Ir(111), with a quarter layer of O in fcc hollows (2×2), recoil ejection of IrO from the surface, IrO kicked as a unit along the outward surface normal, shared ligands included, bound by 9 Ir-Ir and 2 O-Ir bonds, Ir 1.22 Å below the topmost atom, 1.02 nm² supercell, T = 0 K, one 9.908 eV recoil trajectory by r2SCAN molecular dynamics => net spin moment inside the atomic spheres of the IrO at 202.57 fs 2.49 μ_B, net spin moment inside the atomic spheres of the IrO at 258.25 fs 2.60 μ_B
amorphous In-Zn mixed oxide with a molar In-to-Zn ratio of 2:1, Zn atom (neighbours O at 2.03, 2.07, 2.19 and 2.21 Å; H at 1.65 Å; nearest metal Zn at 3.07 Å; 1.65 Å from the defect) at two interstitial H from a split H2 (charge 0; as one H on metal and a hydroxyl; the metals nearest to either H are Zn at 1.6 Å, Zn at 2.4 Å, In at 2.5 Å, Zn at 2.6 Å and In at 2.7 Å) by HSE06 on r2SCAN geometries (remark: such values missed their lab check; a learned potential made the glass) => ⁶⁷Zn NMR quadrupolar coupling parameter C_Q 15.6 MHz, EFG asymmetry parameter η 0.82
initially bare TiN(100), after adding 8.4 O per nm², one impact of a neutral 25 eV Ar atom, incident along the normal, aimed at a point 0.1 Å from the highest Ti atom, on a line that passes 0.10 Å from Ti at the top and 1.90 Å from O 0.2 Å above the top, slab at 0 K by r2SCAN molecular dynamics (remark: not checked against measurements; one trajectory, not a mean) => number of original slab bonds still broken between the remaining atoms after relaxation 2, count of newly formed bonds among the remaining slab atoms after relaxation 1
amorphous In-Zn mixed oxide with a molar In-to-Zn ratio of 1:5, O atom (bonded to 1 In and 3 Zn; 3.10 Å from the defect) at an O vacancy holding two H (charge 0; as two H on metals; the missing O was bonded to 2 In and 2 Zn; nearest metals Zn at 2.1 Å, Zn at 2.1 Å, In at 2.2 Å, In at 2.8 Å and Zn at 3.2 Å) by r2SCAN meta-GGA (remark: not checked against measurements; a learned potential made the glass; with the core hole its sign may differ) => initial-state O 1s core-level binding energy shift relative to the O average in the defect-free film 0.55 eV, initial-state chemical shift of the O 1s XPS binding energy from the same atom's defect-free value 0.23 eV